| compound | space group | functional | result |
|---|---|---|---|
| Cu(VO)2(PO4)2 | P21/c, No. 14 | r2SCAN+U | net moment 0.00 μB per atom |
| NiIrGa2 | P4/mmm | r2SCAN meta-GGA | volume 12.9 Å³ per atom |
| CrNi5 | Cmmm, No. 65 | r2SCAN meta-GGA | elastic constant (C44) 149 GPa; elastic constant (C55) 147 GPa; elastic constant (C66) 143 GPa |
| Ca4Sb2Te | I-42d, No. 122 | r2SCAN+rVV10 | energy above hull 0.0 meV/atom; cohesive energy 3.86 eV/atom; density 4.20 g/cm³; formation energy with spin-orbit coupling -1.439 eV/atom |
| Sr2AgGa7 | P-4m2 | r2SCAN meta-GGA | unscreened plasma energy of free electrons 4.65 eV; least unscreened plasma energy over polarisations 3.11 eV; lowest plasmon 12.77 eV; sunlight absorbed by an opaque piece 39 %; daylight through a 10 nm film 17 %; width of hyperbolic range 0.00 eV |
| KNaYF5 | C2/c, No. 15 | r2SCAN meta-GGA | mean Bader basin volume (K) 21.8 Å³; mean Bader basin volume (Na) 9.0 Å³; mean Bader basin volume (Y) 12.4 Å³; mean Bader basin volume (F) 19.6 Å³ |
| Cu2MgGeSe4 | I-42m, No. 121 | HSE06 hybrid DFT | theoretical least direct gap 1.22 eV; theoretical band gap with spin-orbit coupling 1.18 eV |
| Mg2NiRuGe2 | Ibam, No. 72 | r2SCAN meta-GGA | states at the Fermi level 0.38 per eV per atom |
| Mg2V2O7 | C2/c, No. 15 | r2SCAN meta-GGA | bulk modulus 59 GPa |
| Ag2NiI4 | Fmm2, No. 42 | r2SCAN+U+rVV10 shifted to the HSE06 gap | refractive index at long wavelengths 2.20; electronic permittivity 4.83; refractive index at 589 nm 2.54; birefringence at long wavelengths 0.107; birefringence at 589 nm 0.315; onset of direct absorption at 1 per μm 2.13 eV |
| CsRbCa2Sb2 | P4mm, No. 99 | r2SCAN+rVV10 | electrons per atom (filled shells, Sb 5p) 4.9; band centre from the valence band top (filled shells, Sb 5p) -0.50 eV |
| Nb6PdSn | Cmmm, No. 65 | r2SCAN meta-GGA | absorption of a small sphere in water (400 to 700 nm) 11 μm²/μm³; absorption of a small sphere in water (700 to 1350 nm) 3.6 μm²/μm³ |
| Ti4O5 | I4/m | HSE06 hybrid DFT | theoretical band gap 1.08 eV |
| ZrTaNb2 | P4/mmm, No. 123 | r2SCAN meta-GGA | interband ε2 (0.5 eV) 98; interband ε2 (0.75 eV) 37; interband ε2 (1 eV) 39; interband ε2 (1.25 eV) 26; interband ε2 (1.5 eV) 21; interband ε2 (2 eV) 12 |
| Rh2FeIn | Fm-3m, No. 225 | r2SCAN meta-GGA | hydrostatic bulk modulus 187 GPa |
| La3AuSiSe7 | P63, No. 173 | r2SCAN+rVV10 | nearest neighbours (Si–Se) 2.25 Å; nearest neighbours (Au–Se) 2.53 Å; nearest neighbours (La–Se) 3.03 Å |
| CaLaCuGe3 | Fmmm, No. 69 | r2SCAN meta-GGA | absorption of a small sphere in water (400 to 700 nm) 13 μm²/μm³; absorption of a small sphere in water (700 to 1350 nm) 5.7 μm²/μm³ |
| La4AsTeSe2 | P2/m, No. 10 | r2SCAN+rVV10 | reflectance (450 nm) 22 %; reflectance (550 nm) 19 %; reflectance (633 nm) 11 %; reflectance (650 nm) 10 % |
| RbKTl2O2 | Cm | r2SCAN meta-GGA | hole mass (at 11° from [101]) 1.1 m_e; hole mass (along b) 2.4 m_e; hole mass (at 22° from c) 3.3 m_e |
| Er4Rh7Ge6 | Im-3m, No. 229 | r2SCAN meta-GGA | energy of formation -1.03 eV per atom |
| La4NiAu3 | Pmm2 | r2SCAN meta-GGA | resistivity times mean free path along worst axis 17.4 ×10⁻¹⁶ Ω m² |
| PbTcO4Br | C2/m, No. 12 | r2SCAN+rVV10 | field gradient Vzz (Pb) 17.4 ×10²¹ V/m²; field gradient's asymmetry (Pb) 0.96; field gradient Vzz (Tc) 2.53 ×10²¹ V/m²; field gradient's asymmetry (Tc) 0.83; quadrupole coupling size (Tc) 7.90 MHz; highest NQR line (Tc) 1.24 MHz |
| LaFe2Al9 | P6/mmm, No. 191 | r2SCAN meta-GGA | field gradient Vzz (La) -5.14 ×10²¹ V/m²; field gradient's asymmetry (La) 0.00; quadrupole coupling size (La) 25.6 MHz; highest NQR line (La) 5.49 MHz; field gradient Vzz (Fe) 0.72 ×10²¹ V/m²; field gradient's asymmetry (Fe) 0.00 |
| KC2N3 | P21/c, No. 14 | r2SCAN meta-GGA | mean Bader charge (K) 0.88 e; mean Bader charge (C) 1.66 e; mean Bader charge (N) -1.40 e |
| NaNpW2O8 | I-4, No. 82 | r2SCAN meta-GGA | mean electron mass 2.20 electron masses |
| YBeF5 | C2/c, No. 15 | r2SCAN meta-GGA | electrons per atom (filled shells, Y 4d) 0.9; band centre from the valence band top (filled shells, Y 4d) -1.74 eV; electrons per atom (filled shells, F 2p) 5.6; band centre from the valence band top (filled shells, F 2p) -1.16 eV |
| dhcp Cu | - | r2SCAN meta-GGA | states at the Fermi level 0.30 per eV per atom |
| Cs2Co3ScF12 | P-1, No. 2 | HSE06 hybrid DFT | sizes of the largest moments within atomic spheres (Co) 3.18 μB; sizes of the largest moments within atomic spheres (F) 0.12 μB |
| CoC4N2H4Cl2 | Cmmm, No. 65 | r2SCAN+rVV10 | nearest neighbours (C–H) 1.08 Å; nearest neighbours (C–N) 1.34 Å; nearest neighbours (Co–N) 2.11 Å; nearest neighbours (Co–Cl) 2.44 Å |
| K2PaTe3O12 | R-3m | r2SCAN meta-GGA | field gradient Vzz (K) 0.23 ×10²¹ V/m²; field gradient's asymmetry (K) 0.00; quadrupole coupling size (K) 0.330 MHz; highest NQR line (K) 0.165 MHz; field gradient Vzz (Te) -11.1 ×10²¹ V/m²; field gradient's asymmetry (Te) 0.45 |
| AgMgTe2 | Amm2, No. 38 | r2SCAN+rVV10 | states at the Fermi level per eV per atom of its element (Ag 4d) 0.16; states at the Fermi level per eV per atom of its element (Te 5s) 0.007; states at the Fermi level per eV per atom of its element (Te 5p) 0.65 |
| EuPd2(SO4)4 | C2/m, No. 12 | r2SCAN meta-GGA | field gradient Vzz (S) 2.12 ×10²¹ V/m²; field gradient's asymmetry (S) 0.88; quadrupole coupling size (S) 3.56 MHz; highest NQR line (S) 2.00 MHz |